Calculations on Bi1 La1 O6 Ti2 in R32 with SCAN yield a calculated energy gap of 0.00 eV.
Calculations on B2CSe in P3m1 with GW (G0W0 from PBE) yield a calculated energy gap of 1.41 eV.
With DFT (PBEsol), we obtain for wolframite-type MgWO4 in P2/c (-3% biaxial strain in the (010) plane) a calculated energy gap of 3.22 eV. In experiments on unstrained MgWO4 (wolframite, P2/c), the band gap is 4.06 eV (direct, optical absorption).
With r2SCAN meta-GGA, we obtain for Hf3 N5 V2 in Immm a N(E) within ~0.2 eV of EF of 0.342 states/eV per atom, a near-EF spin polarization of 43.74 % and a max. atomic spin moment ms of 2.057 μ_B.
Calculations on Cd1 Mg3 Se6 Zn2 in P3m1 with r2SCAN meta-GGA yield an average volume per atom of 25.4 Å3/atom.
With DFT (PBE), we obtain for Cl6 Cs2 Ga1 Li1 in P4/mmm a heat of formation of -1.62 eV/atom.
With DFT (PBEsol), we obtain for Ni1 Zr1 in Pm-3m a mass density of 7.850 g/cm3, a mean nearest-neighbor separation of 2.741 Å, a length of lattice vector a of 3.165 Å and an average distance from the Zr site to its 8 nearest neighbors of 2.741 Å.
With MACE-MPA-0 (machine-learned potential), we obtain for SrPbRu2O6 in I-42m (+2% biaxial strain in the (110) plane, other dimensions held) a total energy per atom referenced to zero strain of 10.98 meV/atom and a half-trace of the in-plane stress tensor (compression negative) of 6.598 GPa.
With MACE-MPA-0 (machine-learned potential), we obtain for O6 Sn1 Sr2 Zr1 in Fm-3m (using the Ba2ZrSnO6 cell parameters) (remark: without LO-TO splitting) an ω_max(Γ) of 711 cm^-1.
Calculations on Nb3 S7 Se1 W1 in P3m1 with GFN1-xTB (tight binding) (remark: without LO-TO splitting) yield an ω_max(Γ) of 433 cm^-1.
Calculations on Si3 Sn1 in P3m1 with DFT (PBE) yield a lowest Γ-point phonon frequency excluding acoustic modes (imaginary reported as negative) of 68.56 cm^-1.
With r2SCAN meta-GGA, we obtain for In4 O8 Si1 in C2/m (remark: doubtful) a direction-averaged hole mass mh (harmonic mean) of 6.891 m0.